Computed values

GGA-PBE predicts that Ca2BaNSb (P4/mmm) (remark: doubtful) has a unit-cell parameter c of 5.441 angstrom.